Computed values

Q: What does PET-OMAD-S (machine-learned potential) give for ZrPt2In (Fm-3m)?
A: The volume per atom is 18 Å^3/atom.

Q: What does HSE06 hybrid DFT give for Zn4P6N12S (I-43m)?
A: The volume per atom is 12 Å^3/atom.

Task: estimate the HSE06 hybrid DFT result for Pb3YTe4 (Cmmm).
Answer: volume per atom 34 Å^3/atom

Q: What does PET-OMat-S (machine-learned potential) give for FeCo4In5 (P4/mmm)?
A: The volume per atom is 15 Å^3/atom.